r2SCAN meta-GGA run on ordered ZrAs0.5P1.5 in P4/nmm finished: magnetic moment per atom = 0.00 Bohr magnetons per atom
r2SCAN meta-GGA run on Pt2Gd3Ca2Sb in I-42m finished: ΔE_f = -0.99 eV per atom
HSE06 hybrid DFT run on Bi5Ag3I12 in R3 finished: computed energy gap = 2.13 eV
r2SCAN meta-GGA run on Mg5Cu3Sb5 in I-4m2 finished: magnetic moment per atom = 0.00 Bohr magnetons per atom
r2SCAN meta-GGA run on GaFe5Si4 in R-3m finished: theoretical density = 7.37 g cm⁻³, energy above the lowest-energy combination of other phases = 47 meV/atom, crystal binding energy relative to isolated atoms = 4.68 eV per atom, N(E_F) = 0.16 per eV per atom
Quantum ESPRESSO (ultrasoft) run on Os/Co3/Cu2 stack finished: E_vac − E_F = 4.62 eV, capping-layer work of separation W_sep = 3.74 J/m2
VASP (PBEsol, Makov-Payne) run on ZrO2:Y with a 3-fold V_O beside the dopant (Δμ(O) = −3.9 eV) (remark: Fermi level 2 eV below the conduction edge) finished: defect formation energy = 0.625 eV
r2SCAN+rVV10 run on vacancy-ordered double perovskite Rb2TeBr6 in Fm-3m finished: theoretical density = 4.22 g cm⁻³, energy above the lowest-energy combination of other phases = -82 meV/atom, crystal binding energy relative to isolated atoms = 2.64 eV per atom
r2SCAN+D4 run on CdI in C2/m finished: ΔE_f = -0.49 eV per atom
r2SCAN meta-GGA run on SnPd6Ca in P4/mmm finished: theoretical density = 9.97 g cm⁻³, energy above the lowest-energy combination of other phases = 32 meV/atom, crystal binding energy relative to isolated atoms = 4.25 eV per atom, N(E_F) = 0.56 per eV per atom
r2SCAN meta-GGA run on Os4B5 in P63/mmc finished: magnetic moment per atom = 0.00 Bohr magnetons per atom
HSE06 hybrid DFT run on lithium fluorosilicate (Li2SiF6) in P42/mnm finished: computed energy gap = 10.82 eV